Formula & Space group & Case & Method & Remark & Result \\
\hline
ZrNbRe2 & P4/mmm & - & HSEsol & without LO-TO splitting & highest phonon wavenumber at q = 0 (without LO–TO splitting) 299 cm⁻¹ \\
tetragonal Br4 Cs1 Mg1 Rb1 & I4mm & - & PET-OMat-S (machine-learned potential) & - & arithmetic mean of the Voigt and Reuss shear moduli 6.70 GPa; VRH Young's modulus 17.39 GPa; C11 27.32 GPa; C12 7.84 GPa; C13 8.12 GPa; C33 26.58 GPa \\
orthorhombic Ca2 Mg1 Sr1 & Cmmm & - & optB86b-vdW & - & electronic density of states near the Fermi level (within about 0.4 eV) 1.125 states/eV per atom \\
monoclinic La4 N2 S3 & C2/c & ε_[010] = -1.5%, uniaxial & DD-PBE0 & - & calculated band gap Eg 2.73 eV \\